Crystal & Space group & System & Functional & Remark & Electron affinity [eV] \\
\hline
(001)-oriented SrCuS2 surface & Cmcm & 9.0 Å film & TM & - & 3.87 \\
(001)-oriented LaAl3O6 surface & C2/c & 5.4 Å film & r2SCAN & - & 1.44 \\
CdSn7O8 & Pmm2 & 2D sheet, 1 layer & r2SCAN & doubtful & 3.81 \\
(010)-oriented double perovskite Ca2AlTaO6 surface & - & 10.8 Å film & mTASK & - & 1.00 \\